Task: estimate the r²SCAN+SOC result for the (010) facet of calcium zinc arsenide (Ca3Zn2As4) (No. 12) (slab thickness = 6.2 Å) (remark: doubtful: it includes the strain energy of another functional's geometry).
Answer: γ_surf 0.91 J/m^2

Q: What does MS0 give for B2 LaAg (110) (slab thickness = 15.9 Å) (remark: doubtful: it includes the strain energy of another functional's geometry)?
A: The γ_surf is 0.77 J/m^2.

Q: What does GGA-PBEsol give for intermetallic LiBaBi (11-20) (No. 194) (slab thickness = 5.0 Å)?
A: The γ_surf is 0.56 J/m^2.

Task: estimate the HSE result for intermetallic Ag4Cu (100) (No. 63) (slab thickness = 4.0 Å) (remark: doubtful: it includes the strain energy of another functional's geometry).
Answer: γ_surf 0.93 J/m^2

Q: What does PET-OMAD-S (machine-learned potential) give for the (010) facet of gallium aluminum arsenide (Ga2Al3As5) (No. 8) (slab thickness = 4.0 Å)?
A: The γ_surf is 0.63 J/m^2.

Q: What does GGA-PBEsol give for intermetallic Ru3CuAl2 (11-20) (No. 164) (slab thickness = 6.3 Å)?
A: The γ_surf is 2.46 J/m^2.

Task: estimate the r²SCAN+D4 result for Ca2AuO2Br (11-20) (No. 166) (slab thickness = 7.5 Å).
Answer: γ_surf 0.82 J/m^2

Task: estimate the SevenNet-l3i5 (machine-learned potential) result for intermetallic TaNbSn (100) (No. 107) (slab thickness = 7.0 Å).
Answer: γ_surf 1.46 J/m^2